HSE gives interstitial Nb in diamond cubic Si (Fd-3m) (net spin 2 μB at charge +1 and 1 μB at charge 0) (remark: such energies were too low in their lab check) a vertical optical emission energy, conduction band to defect, charge +1 before capture of 0.47 eV, a vertical optical transition energy for electron ionization at q = 0 of 0.63 eV, a photon energy of vertical emission on hole capture at charge 0, if radiative of 0.51 eV and an E_abs for hole photoemission to the valence band from q = +1 (vertical) of 0.67 eV. HSE predicts that Be on Hf's site in monoclinic HfO2 (P21/c) (net spin 1 μB at charge -1 and 0 μB at charge -2) (remark: it has rearranged away from the named sites; one charge is never the lowest (negative U); such energies were too low in their lab check) has a vertical optical emission energy, conduction band to defect, charge -1 before capture of 3.25 eV. r²SCAN gives substitutional zinc on the aluminum site (ZnAl) in AlN (μ_tot(q = +1) = 2 μB, μ_tot(q = 0) = 1 μB) (remark: one charge would lose its carrier to a band; such energies were too low in their lab check) a vertical optical emission energy, conduction band to defect, charge +1 before capture of 4.66 eV and an E_abs for hole photoemission to the valence band from q = +1 (vertical) of 0.24 eV. HISS predicts that a gallium vacancy defect (VGa) in GaAs (μ_tot(q = -1) = 2 μB, μ_tot(q = -2) = 1 μB) (remark: such values missed their lab check) has a vertical optical emission energy, conduction band to defect, charge -1 before capture of 0.72 eV, a vertical optical transition energy for electron ionization at q = -2 of 1.25 eV, a photon energy of vertical emission on hole capture at charge -2, if radiative of 0.47 eV and an E_abs for hole photoemission to the valence band from q = -1 (vertical) of 1.00 eV. HISS predicts that substitutional selenium (SeGe) in Ge (μ_tot(q = +2) = 0 μB, μ_tot(q = +1) = 1 μB) (remark: such values missed their lab check) has a vertical optical emission energy, conduction band to defect, charge +2 before capture of 0.53 eV, a vertical optical transition energy for electron ionization at q = +1 of 0.58 eV, a photon energy of vertical emission on hole capture at charge +1, if radiative of 0.48 eV and an E_abs for hole photoemission to the valence band from q = +2 (vertical) of 0.54 eV. HSE gives an interstitial platinum atom (Pt_i) in beta-Si3N4 (μ_tot(q = 0) = 0 μB, μ_tot(q = -1) = 1 μB) (remark: one charge is never the lowest (negative U); such energies were too low in their lab check) a vertical optical emission energy, conduction band to defect, charge 0 before capture of 0.45 eV, a vertical optical transition energy for electron ionization at q = -1 of 2.60 eV, a photon energy of vertical emission on hole capture at charge -1, if radiative of 3.17 eV and an E_abs for hole photoemission to the valence band from q = 0 (vertical) of 5.32 eV. HSE predicts that substitutional phosphorus on the oxygen site (PO) in corundum (Al2O3) (μ_tot(q = +5) = 0 μB, μ_tot(q = +4) = 1 μB) (remark: it has rearranged away from the named sites; an unsure charge correction; such energies were too low in their lab check) has a vertical optical emission energy, conduction band to defect, charge +5 before capture of 4.61 eV, a vertical optical transition energy for electron ionization at q = +4 of 7.29 eV, a photon energy of vertical emission on hole capture at charge +4, if radiative of 0.83 eV and an E_abs for hole photoemission to the valence band from q = +5 (vertical) of 3.50 eV. DD-r2SCAN predicts that interstitial B in 4H-SiC (P63mc) (net spin 1 μB at charge +2 and 0 μB at charge +1) (remark: such values missed their lab check) has a vertical optical emission energy, conduction band to defect, charge +2 before capture of 1.33 eV, a vertical optical transition energy for electron ionization at q = +1 of 2.49 eV, a photon energy of vertical emission on hole capture at charge +1, if radiative of 1.02 eV and an E_abs for hole photoemission to the valence band from q = +2 (vertical) of 2.17 eV. HSE predicts that substitutional tellurium on the oxygen site (TeO) in beta-Ga2O3 (O site with Ga coordination number 3 and average bond distance 1.91 Å, supercell moment 1 μB for charge +3, 0 μB for charge +2) (remark: one charge is never the lowest (negative U); such energies were too low in their lab check) has a vertical optical emission energy, conduction band to defect, charge +3 before capture of 1.55 eV and a vertical optical transition energy for electron ionization at q = +2 of 3.76 eV. HSE gives the cadmium-vacancy pair (CdGa–VN) in GaN (μ_tot(q = +1) = 1 μB, μ_tot(q = 0) = 0 μB) (remark: one charge is never the lowest (negative U); such energies were too low in their lab check) a vertical optical emission energy, conduction band to defect, charge +1 before capture of 1.77 eV and an E_abs for hole photoemission to the valence band from q = +1 (vertical) of 1.44 eV. HSE gives a silicon vacancy defect (VSi) in zircon-type HfSiO4 (overall spin moment 1 μB when the defect charge is -1, 2 μB when it is -2, metastable arrangement when it is -2) (remark: one charge is never the lowest (negative U); a lower electronic state was found; such energies were too low in their lab check) a vertical optical emission energy, conduction band to defect, charge -1 before capture of 0.09 eV, a vertical optical transition energy for electron ionization at q = -2 of 2.26 eV, a photon energy of vertical emission on hole capture at charge -2, if radiative of 4.98 eV and an E_abs for hole photoemission to the valence band from q = -1 (vertical) of 7.16 eV. DD-r2SCAN gives substitutional nitrogen on the oxygen site (NO) in α-quartz SiO2 (μ_tot(q = +1) = 2 μB, μ_tot(q = 0) = 1 μB) (remark: such values missed their lab check) a vertical optical emission energy, conduction band to defect, charge +1 before capture of 5.77 eV, a vertical optical transition energy for electron ionization at q = 0 of 9.11 eV, a photon energy of vertical emission on hole capture at charge 0, if radiative of 1.47 eV and an E_abs for hole photoemission to the valence band from q = +1 (vertical) of 4.81 eV. HSE predicts that an arsenic-on-indium antisite (AsIn) in CuAu-I ordered In0.5Ga0.5As (μ_tot(q = +2) = 0 μB, μ_tot(q = +1) = 1 μB) (remark: such energies were too low in their lab check) has a vertical optical emission energy, conduction band to defect, charge +2 before capture of 0.07 eV, a vertical optical transition energy for electron ionization at q = +1 of 0.40 eV, a photon energy of vertical emission on hole capture at charge +1, if radiative of 0.23 eV and an E_abs for hole photoemission to the valence band from q = +2 (vertical) of 0.56 eV. r²SCAN gives interstitial silicon (Si_i) in zinc-blende Si0.5Ge0.5 (F-43m) (ordered alloy, total magnetic moment 1 μB for q = +1 and 0 μB for q = 0) (remark: one charge is never the lowest (negative U); one charge would lose its carrier to a band; such energies were too low in their lab check) a vertical optical emission energy, conduction band to defect, charge +1 before capture of 0.41 eV and an E_abs for hole photoemission to the valence band from q = +1 (vertical) of 0.36 eV. HISS predicts that substitutional platinum on the hafnium site (PtHf) in ordered Hf0.5Zr0.5O2 (Pc) (μ_tot(q = -3) = 1 μB, μ_tot(q = -4) = 0 μB) (remark: it has rearranged away from the named sites; one charge is never the lowest (negative U); the host also self-traps holes; such values missed their lab check) has a photon energy of vertical emission on hole capture at charge -4, if radiative of 2.87 eV and an E_abs for hole photoemission to the valence band from q = -3 (vertical) of 6.17 eV. HISS predicts that substitutional silicon on the zirconium site (SiZr) in baddeleyite (ZrO2) (μ_tot(q = -1) = 1 μB, μ_tot(q = -2) = 0 μB) (remark: a lower electronic state was found; the host also self-traps holes; such values missed their lab check) has a photon energy of vertical emission on hole capture at charge -2, if radiative of 4.35 eV.